Simulation summary

DD-PBE0 on HSE06 geometries run on β-Si3N4 (P63/m), interstitial N, charge 0, spin 1/2, about Cs symmetry, nucleus: N with 3 Si at 1.71 to 1.74 Å, 3.7 Å from the atom with the most spin, mean of 2 alike finished: ¹⁴N isotropic hyperfine coupling constant = 5.21 MHz, axial part b of the ¹⁴N hyperfine interaction (A∥ = a_iso + 2b) = 1.24 MHz, ¹⁴N quadrupole coupling constant e²qQ/h = -2.32 MHz, N↑ − N↓ in the atom's Voronoi cell = 0.021 electrons
HSE06 run on 2H-AlN, N_Al center, charge +3, spin 1/2, about Cs symmetry, nucleus: N with 3 Al at 1.88 to 1.91 Å, with the most spin finished: ¹⁴N isotropic hyperfine coupling constant = 24.0 MHz, axial part b of the ¹⁴N hyperfine interaction (A∥ = a_iso + 2b) = 37.8 MHz, ¹⁴N quadrupole coupling constant e²qQ/h = 5.82 MHz, η_EFG = 0.05, N↑ − N↓ in the atom's Voronoi cell = 0.841 electrons, local s-channel spin population (PAW-sphere projection) = 0.019 electrons
HSE06 run on hexagonal GaN, N_i–H_i pair, charge +1, spin 1/2, about C1 symmetry, nucleus: N with 1 N at 1.34 Å and 2 Ga at 1.91 to 1.92 Å, part of the defect and with the most spin finished: ¹⁴N isotropic hyperfine coupling constant = 29.3 MHz, axial part b of the ¹⁴N hyperfine interaction (A∥ = a_iso + 2b) = 34.6 MHz, ¹⁴N quadrupole coupling constant e²qQ/h = -3.68 MHz, η_EFG = 0.35, N↑ − N↓ in the atom's Voronoi cell = 0.651 electrons, local s-channel spin population (PAW-sphere projection) = 0.018 electrons
PBEsol on HSE06 geometries run on Si2N2O (Cmc21), vacancy of O next to a vacancy of O, charge +1, spin 1/2, about Cs symmetry, nucleus: N with 3 Si at 1.69 to 1.78 Å, 1.69 Å from the atom with the most spin, mean of 2 alike (remark: this charge is never the stable one) finished: ¹⁴N isotropic hyperfine coupling constant = 11.4 MHz, axial part b of the ¹⁴N hyperfine interaction (A∥ = a_iso + 2b) = 3.04 MHz, ¹⁴N quadrupole coupling constant e²qQ/h = -2.02 MHz, N↑ − N↓ in the atom's Voronoi cell = 0.061 electrons